At the HISS level, interstitial O near the interface of amorphous ZrO2 on amorphous Al2O3 (0.9 Å into the amorphous Al2O3 from interface 1, bonded to 2 Al + 1 Zr at charge +2, bonded to 3 Al at charge -2) (remark: one site in one model; a metastable level in HSE06; the defect moves or rebonds away from this site; not converged with the cell's size; the same calculation in HSE06 missed its lab check) shows a +2/+1 trap level above the valence band edge of amorphous ZrO<sub>2</sub> of 1.89 eV and a +1/0 trap level above the valence band edge of amorphous ZrO<sub>2</sub> of 1.45 eV.